Calculated properties

clean W(110) surface, surface W atom (bonded to H and 10 W, and to P of the adsorbate; level with the adsorbate-free surface's top heavy atom; one of 2 alike) beside reacted PH3 (split into HP (on W) and 2 × H (on W)), areal coverage of 0.88 per square nanometer
functional: PBEsol ΔSCF on r2SCAN+rVV10 geometries
remark: its lab check passed, but had no case like this; other products may be lower
W 4f7/2 BE (vs. EF, one-point calibration to experiment): 31.22 eV
XPS chemical shift of W 4f7/2 from the substrate component: -0.17 eV

amorphous SiCN:H with a hydrogen content of 39 at.% (simulation cell Si₃₆N₂₂C₂₈H₅₄), reaction Si-CH3 + HF → Si-F + CH4 of one molecule with one Si-CH3 bond, a single 1.86 Å bond, picked for its low TS energy, between the attacked Si (bound to 2 N, 2 C) and the leaving C (bound to 3 H, 1 Si, angles to the bond 110°, 111°, 112°)
functional: rev-vdW-DF2 on r2SCAN+rVV10 geometries
remark: not checked against measurements; the glass is a bond-switching model
energy of the unreacted molecule adjacent to the bond vs. the isolated molecule and guest-free glass: -0.20 eV

one Mn atom on free-standing monolayer 1H-MoTe2 with one Te vacancy in the upper face
functional: RPBE on r2SCAN+rVV10 geometries
remark: the same calculation in r2SCAN+rVV10 missed its lab check
maximum binding energy over all sites, relative to the free atom (positive = bound): 3.06 eV
energy at the global minimum site vs. adatom on the pristine sheet: -2.89 eV

the gas-phase abstraction Mo((CH3)3CN)2(N(CH3)2)2 + H → Mo(CH3C(CH2)(CH3)N)((CH3)3CN)(N(CH3)2)2 + H2
functional: transition-state theory with Eckart tunneling on PBE0-D3(BJ)//ωB97X-D3(BJ)
remark: not checked against measurements
log10 of the high-pressure-limit rate constant (cm³ molecule⁻¹ s⁻¹) at 100 °C: -14.3
log10 of the high-pressure-limit rate constant (cm³ molecule⁻¹ s⁻¹) at 200 °C: -13.5
log10 of the high-pressure-limit rate constant (cm³ molecule⁻¹ s⁻¹) at 300 °C: -12.9
log10 of the high-pressure-limit rate constant (cm³ molecule⁻¹ s⁻¹) at 400 °C: -12.5

Ru(0001) clean surface, reaction OMe* → O* + CH3* (ligand's decomposition on a metal; following MeOH → OMe* + H), 1.01 nm² surface cell
functional: r2SCAN+rVV10
q_Bader of the reacting C atom at the TS: 0.03 e
q_Bader of the reacting O atom at the TS: -0.88 e

amorphous Si3N4 with 4.3 NH2 and 4.3 NH per nm², butyl(dimethylamino)dimethylsilane adsorbed, 2.33 nm² cell, gas at 10 Pa
functional: transition-state theory on ωB97M-V//r2SCAN+rVV10
remark: not checked against measurements; one patch of a glass that a learned potential made; the slab has a lower form
base-10 logarithm of the equilibrium fractional coverage of the intact adsorbate at 250 °C, without reactions: -6.7

SiClN(CH₃)₂ adsorbate on a Ni/Si-terminated NiSi(010) slab (bulk axes b < a < c)
functional: rev-vdW-DF2
nearest surface Si distance from adsorbate N: 1.95 Å
nearest surface Ni distance from adsorbate Si: 2.25 Å
shortest adsorbate-surface Si-Si bond length: 2.37 Å
longest C–N bond in the adsorbed species: 1.50 Å
N–Si bond length in the adsorbate: 1.94 Å
Si–Cl bond length in the adsorbate: 2.11 Å

rock salt AlN with Ca on 33.3% of the cation sites and Ta on 16.7% of the cation sites, stress-free, one quasi-random Al24Ca16Ta8N48 cell
functional: r2SCAN+rVV10
ECN(Al): 4.5
mean Al bond length: 1.998 Å
ECN(Ta): 5.0
mean Ta bond length: 2.062 Å
ECN(Ca): 5.5
mean Ca bond length: 2.384 Å

amorphous InGaZnO₄, O atom (neighbours Ga at 1.86 Å (which has 4 O), Ga at 2.04 Å (5 O), In at 2.15 Å (6 O)), undefected host, quenched structure no. 3, broadening width 1 eV, energies corrected to reproduce the experimental peak in ZnO
functional: r2SCAN with half a core hole
remark: such values missed their lab check; a learned potential made the glass
oxygen K-edge XAS onset (0.25 Mb cross-section threshold): 531.36 eV
E_centroid (O K-edge XAS, 528–548 eV): 538.70 eV
position of the 1st of 4 absorption peaks at the O K edge: 534.3 eV
absorption peak position E_peak at the O K edge (peak 2 of 4): 539.2 eV
O K-edge XANES peak position (peak 3 of 4): 541.9 eV
oxygen K-edge absorption peak energy (4th of 4 peaks): 547.0 eV

amorphous In-Ga mixed oxide with a molar In-to-Ga ratio of 3:1, O atom (bonded to 3 In and 1 Ga; 3.56 Å from the defect) at interstitial H (charge -1; as a hydroxyl; nearest metals In at 2.7 Å, In at 2.7 Å, In at 2.7 Å, In at 2.8 Å and In at 2.9 Å)
functional: r2SCAN
remark: not checked against measurements; a learned potential made the glass; it may ionize in a larger cell; metals trap two of the electrons, and in HSE06 such forms are almost never as stable as charge +1; without the cell's charged background, about 0.2 eV higher per unit of positive charge; with the core hole its sign may differ
initial-state chemical shift of the O 1s binding energy from its mean in the defect-free film: 0.33 eV
initial-state ΔBE(O 1s) vs. the same atom without the defect: 0.16 eV

zinc-blende GeSi (F-43m), W on Ge's site, ordered model, neutral, 2 unpaired electrons
functional: r2SCAN
tungsten–silicon distance for the 4 closest silicon neighbors: 2.44 Å
stretching force constant between tungsten and each of its 4 nearest silicon atoms: 10.2 eV/Å²

Hf₀.₅Zr₀.₅O₂ in the polar orthorhombic Pca2_1 structure with Al replacing 3.12% and Y replacing 3.12% of the cations, charge-balanced by vacancies on 1.56% of the O sites, unstressed, one Hf₁₅Zr₁₅AlYO₆₃ SQS, +P to −P along the lowest unconstrained path located, 32 f.u. switched
functional: r2SCAN+rVV10
volume per cation at the transition state: 33.41 Å^3
computed Eg (at the transition state): 4.60 eV

zinc telluride (F4̄3m), shifted (110) APB, with an in-plane translation away from the ideal structure
functional: HSE06 on r2SCAN geometries
remark: not checked against measurements
fault energy per unit area: 363 mJ/m²

hafnium zirconate (Pc), Ptᵢ diffusion, an ordered alloy, path: the lowest for long-range travel along one line, charge 0
functional: PBEsol
remark: not checked against measurements
migration energy barrier: 0.74 eV

the aqueous reaction H2O + SiCl2(OH)2 → HCl + SiCl(OH)3, undissociated molecules at 1 mol/L in pure water, no explicit solvent
functional: r2SCAN-D4/SMD//B3LYP-D4
remark: checked against only a few measurements
G(products) − G(reactants) at 25 °C: -17.0 kJ/mol

Hf-doped SrTiO₃ perovskite (1 Hf replacing Ti per 4 f.u.), (001) layer biaxially strained by +1%, P1 space group, pseudocubic a axis no longer than b
functional: PBEsol on r2SCAN+rVV10 geometries
remark: not checked against measurements; for one orientation of the dopants
average BEC of Ti along a: 6.22 e
mean Ti BEC along b: 6.23 e
mean cc component of the Born effective charge tensor of Ti: 6.47 e
average BEC of O along a: -2.93 e
mean O BEC along b: -2.94 e
mean cc component of the Born effective charge tensor of O: -3.00 e